Ta4WTe10 [Cm], neutral Ta vacancy (site 4 of 4), 45-atom cell; r2SCAN+rVV10; density of states within about 0.4 eV of the Fermi level 0.590 states/eV per atom
Au2Ba8P2TeSeS2 [Pm, No. 6]; PBEsol; computed band gap 0.29 eV
AlGa3Ag [P6_3mc, No. 186], neutral gallium vacancy (V(Ga)) (next to 3 Ag and 9 Ga), 40-atom supercell, referenced to the pure elements; HSE06 (remark: doubtful: it includes the strain energy of another functional's geometry); defect formation energy 0.36 eV
hexagonal Laves phase Ir2Mg; r2SCAN; energy of formation -0.32 eV/atom
ordered HgSe0.2Te0.8 [Cm, No. 8], substitutional gold on the mercury site (Au(Hg)) (site 5 of 5), 1/15 substitution; BEEF-vdW (remark: doubtful: it includes the strain energy of another functional's geometry); substitution energy 0.31 eV
PtNiCu2 [P4mm]; r2SCAN (remark: doubtful); net moment 0.20 μB/atom
Zr4Mg2CN [P-3m1, No. 164]; r2SCAN; density of states within about 0.4 eV of the Fermi level 0.613 states/eV per atom
ordered Hf0.5Zr0.5Ge [Pmc2_1, No. 26]; r2SCAN+D3(BJ); computed band gap 0.00 eV